We ran vdW-DF-cx on LiCdInTe₂Se [P1] (P1 atomic arrangement with 50% mixed pairs) (remark: doubtful: it includes the strain energy of another functional's geometry) and found that its configurational energy (Cm ordering taken as zero) is 29.15 meV atom⁻¹.
When Sn2S3Se [Pm] is calculated with MACE-MPA-0+D3(BJ) (machine-learned potential), the configurational energy (Cm ordering taken as zero) is 1.952 meV atom⁻¹.
We ran vdW-DF-C09 on Sr₂BiSbO₂S₃ [P-1] (P-1 atomic arrangement with 60% mixed pairs) (remark: doubtful: it includes the strain energy of another functional's geometry) and found that its configurational energy (Cm ordering taken as zero) is 4.159 meV atom⁻¹.
When ordered InAs₀.₅P₀.₅ [Pmc2₁] is calculated with LDA (remark: doubtful: it includes the strain energy of another functional's geometry), the configurational energy (Cm ordering taken as zero) is -2.166 meV atom⁻¹.
When Sn₃Hg₃Se₂Te₄ [C2/m] (C2/m atomic arrangement with 33% mixed pairs) is calculated with vdW-DF-C09 (remark: doubtful: it includes the strain energy of another functional's geometry), the configurational energy (Cm ordering taken as zero) is -2.607 meV atom⁻¹.
When HfZrS2Se2 [P1] is calculated with rVV10, the configurational energy (Cm ordering taken as zero) is 0.015 meV atom⁻¹.